Computed values

According to r²SCAN, Cd substituting for Ga in LaYPd5Ga2 (space group P4/mmm) (1 in 8) has a substitution energy of 1.3 eV.
According to HSE06, monoclinic Mn$_{3}$FeCo$_{10}$ (space group Pm) has a calculated band gap of 0.0 eV.
According to r2SCAN+rVV10, Si$_\text{Al}$ (site 5 of 8) in trigonal Al$_{2}$PAs (space group P3m1) (1 in every 32 substituted) (remark: doubtful: the moment doesn't fit the electron count, so bands are partly filled on this k-mesh) has a net spin moment of the cell of 0.778 μB and a largest spin moment on one atom of 0.117 μB.
According to r²SCAN, Cu$_\text{Ni}$ (site 3 of 4) in trigonal RuNi (space group P3m1) (doped with 25% copper) has a density of states within about 0.4 eV of the Fermi level of 1.119 states/eV per atom.
According to HSE06, Ti$_\text{Hf}^{0}$ in cubic HfTiAl$_{4}$ (space group F-43m) (simulation box of 48 atoms) has a density of states within about 0.4 eV of the Fermi level of 0.255 states/eV per atom.
At the r²SCAN level, the (001) surface of RbBeF3 (space group P212121) (12.5 Å film) shows a surface energy of 0.2 J/m².
According to N12, Te substituting for Se (next to 2 Pb and 3 Sn) in PbSnSSe (space group Cm) (1 in 6) (remark: doubtful: it includes the strain energy of another functional's geometry) has a substitution energy of 0.5 eV.
According to LDA, tetragonal SrScIn(100) surface (space group P4/nmm) (12.3 Å thick film) (remark: doubtful: it includes the strain energy of another functional's geometry) has a surface energy of 1.0 J/m².
At the HSE06 level, trigonal Ba$_{2}$Zn$_{2}$O$_{2}$SeTe(11-20) surface (space group P3m1) (10.5 Å thick film) shows an ionization potential of 4.6 eV.
According to MACE-MPA-0 (machine-learned potential), tetragonal Ta$_{3}$VMn$_{2}$Os$_{2}$ (space group I4mm) has a formation energy of -0.3 eV per atom.
At the HSEsol level, hexagonal CoO (space group P6$_{3}$mc) (remark: not the ground state) shows a net magnetic moment of 1.5 μB per atom.
At the BEEF-vdW level, N$_\text{C}$ (next to 6 Ti) in rhombohedral Ta$_{2}$Ti$_{3}$C$_{5}$ (space group R-3m) (1 in every 20 substituted) shows a substitution energy of -1.7 eV.